DFT results

HSE06 run on cubic AsGa, V_Ga–V_As pair, charge +1, spin 1/2, about Cs symmetry, nucleus: Ga with 4 As at 2.41 to 2.51 Å, 4.6 Å from the atom with the most spin, mean of 2 alike (remark: sensitive to the k-mesh; rough, as it's sensitive to the k-mesh; the isotropic part lacks core polarization) finished: isotropic hf interaction constant a of ⁶⁹Ga = -17.0 MHz, dipolar hyperfine coupling T(⁶⁹Ga) (A∥ = A_iso + 2T) = -0.41 MHz
DD-r2SCAN run on α-quartz GeO2 (space group P3121), F on O's site next to interstitial H, in its lowest form at each charge (remark: not checked against measurements) finished: relaxation volume in charge state 0 = 13.4 Å³, rate of change of formation energy with (001) in-plane biaxial tensile strain at charge 0 = -29 meV/%, strain derivative of the defect formation energy for uniaxial stress along [100] (tensile strain positive), charge state 0, minimum over defect orientations = -19 meV/%, strain sensitivity of the defect formation energy under [100] uniaxial tensile stress, signed maximum over orientations (q = 0) = -1 meV/%
ωB97M-V//ωB97X-D3(BJ) run on the gas-phase dissociative ionization e⁻ + SMe → CH3⁺ + S + 2 e⁻, parent molecule: methanethiyl radical (remark: not checked against measurements) finished: thermochemical threshold at 0 K = 12.92 eV
r2SCAN+rVV10 run on clean (100)-oriented TiN surface, reaction Mo(MeCp)(CO)2(NO) → O* + C8H7MoNO2* (Mo(MeCp)(CO)2(NO) = dicarbonyl(methylcyclopentadienyl)(nitrosyl)molybdenum) at a full inhibitor layer of butanethiol (bound by BuSH → C4H9S* + ½ H2; 5.6 per nm²), less one molecule per cell,, 1.78 nm² cell (remark: not checked against measurements; the reference layer relaxed to a lower form) finished: energy change of reaction from isolated reactants to adsorbed products = -0.07 eV
LAK on r2SCAN geometries run on InGaZnO4 in a low-density amorphous state at 5.53 g/cm³, H atom (neighbours Ga at 1.57 Å (which has 3 O); nearest O at 2.61 and 2.75 Å) at an O vacancy holding one H (charge -1; as H on metal; the missing O was bonded to 2 In and 1 Ga; nearest metals In at 1.9 Å, Ga at 1.9 Å, In at 2.1 Å, Zn at 3.9 Å and Zn at 3.9 Å) (remark: such values missed their lab check, which had only other elements; a learned potential made the glass; metals trap two of the electrons, and in HSE06 such forms are almost never as stable as charge +1) finished: electric quadrupole coupling constant C_Q of the ²H nucleus = 0.075 MHz, electric-field-gradient (EFG) asymmetry η = 0.06
B2GP-PLYP-D3(BJ)//ωB97X-D3(BJ) run on gas-phase dissociative electron attachment e⁻ + WCp(CO)2(NO) → WCp(CO)2 + NO⁻ (remark: not checked against measurements; a ground state's spin is unsure) finished: thermochemical threshold at 0 K = 4.68 eV
ωB97M-V with measured sublimation enthalpies run on reaction Ir(EtCp)(cod)(g) + 67/4 O2(g) → Ir(s) + 15 CO2(g) + 7 H2(g) + 7/2 H2O(g), cod: 1,5-cyclooctadiene (remark: this method missed its lab check) finished: ΔH(298 K) of reaction = -69.67 eV
optB88-vdW//rev-vdW-DF2 run on surface step AlH(acac)* → AlH* + acac* on the Co(0001) surface, acac: acetylacetonate (remark: this method puts whole depositions too far uphill) finished: energy change of the surface reaction, each species adsorbed on its own = 1.44 eV